Simulation summary

ordered Ba<sub>0.5</sub>Sr<sub>0.5</sub>Ge (space group Pmc2<sub>1</sub>, no. 26), (010) facet, thickness t = 12.5 Å by PET-MAD-S 1.6 (machine-learned potential) => surface formation energy 0.7 J/m2
BeZn<sub>2</sub>Se<sub>2</sub>Te (space group P3m1, no. 156), (11-20) facet, thickness t = 4.0 Å by CHGNet 0.3.0 (machine-learned potential) => surface formation energy 0.2 J/m2
Ta4Mo (space group R-3m), (0001) surface, 14.1 Å film by EAM (force field) => surface formation energy 2.7 J/m2
Sr<sub>2</sub>AsI (space group R-3m, no. 166), (11-20) facet, thickness t = 18.2 Å by PET-OMAD-S (machine-learned potential) => surface formation energy 0.6 J/m2
LaYFe2CGe2 (space group Cm), (010) surface, 6.0 Å film by DFT-HSE06 (remark: doubtful: it includes the strain energy of another functional's geometry) => surface formation energy 1.2 J/m2
Ni-Cu-Al compound NiCuAl<sub>3</sub> (space group R3m, no. 160), (11-20) facet, thickness t = 6.9 Å by EAM (force field) => surface formation energy 1.3 J/m2
Ti-Mo-Co compound Ti<sub>3</sub>MoCo<sub>2</sub> (space group P4/mmm, no. 123), (101) facet, thickness t = 8.6 Å by MACE-MPA-0 (machine-learned potential) => surface formation energy 2.5 J/m2
LaPt (space group Fm-3m), (110) surface, 8.4 Å film by DFT-HSE06 (remark: doubtful: it includes the strain energy of another functional's geometry) => surface formation energy 1.0 J/m2
manganese iron germanide MnFe<sub>2</sub>Ge (space group F-43m, no. 216), (110) facet, thickness t = 6.0 Å by DFT-PBEsol => surface formation energy 2.1 J/m2
La-Pd-In-Al compound La<sub>2</sub>Pd<sub>4</sub>InAl (space group P-3m1, no. 164), (10-10) facet, thickness t = 11.7 Å by DFT-r2SCAN => surface formation energy 1.4 J/m2
PbClI (space group P4/nmm), (100) surface, 9.5 Å film by PET-MAD-S 1.6 (machine-learned potential) => surface formation energy 0.0 J/m2
Ba<sub>2</sub>SH<sub>2</sub> (space group P-3m1, no. 164), (10-11) facet, thickness t = 10.2 Å by DFT-HSE06 => surface formation energy 0.7 J/m2
Au-Ag-In compound Au<sub>3</sub>AgIn<sub>5</sub> (space group I-4m2, no. 119), (100) facet, thickness t = 9.2 Å by PET-OMat-S (machine-learned potential) => surface formation energy 0.5 J/m2
lanthanum copper sulfide LaCuS<sub>2</sub> (space group P3m1, no. 156), (11-20) facet, thickness t = 12.1 Å by PBEsol+D3(BJ) (remark: doubtful: it includes the strain energy of another functional's geometry) => surface formation energy 0.9 J/m2
Zr-Ag-Al compound ZrAgAl (space group I4mm, no. 107), (110) facet, thickness t = 10.7 Å by EAM (force field) => surface formation energy 1.2 J/m2
V5Cu (space group Cmmm), (010) surface, 18.0 Å film by r2SCAN+rVV10 => surface formation energy 3.4 J/m2